Calculated properties

- RbGaSb4 (Pnma), temperature: 600, bands: hse06, carriers: electrons, doping: 19: perturbation theory (r2SCAN) high-frequency dielectric constant used as input to AMSET 11.1
- Ti2N2F (C2/m): r²SCAN bulk modulus B 157 GPa
- cubic CuCr2Te4 (Fd-3m): r²SCAN maximum atomic magnetic moment μ_max 3.10 Bohr magnetons, magnetization 0.36 T, absolute DOS spin polarization at EF 37 %, energy advantage of parallel spin alignment over the best alternative arrangement 30 meV per magnetic atom [lab value: ordered moment 1.982 μB (spinel, for Cr, 298 K, B site), saturation moment per atom 0.704 μB (spinel, 4 K)]
- tetragonal MgSb2 (I4122): r2SCAN+rVV10 volume per atom 30.7 A^3/atom